First-principles data

Al1 Os2 V1 in P4/mmm was studied in DFT (r2SCAN), where its formation energy equals -0.55 eV/atom.
Within hybrid DFT (HSE06), berlinite (AlPO4) in P3121 is found to have a theoretical smallest direct band-gap energy E_g,dir of 7.82 eV.
Ni2 O4 Pt1 in Cmmm was studied in r²SCAN+U, where its ρ equals 8.20 g/cc.
Within DFT (r2SCAN), Bi3 Mn4 Sb1 in P-6m2 is found to have a magnetization M of 1.95 μ_B/atom.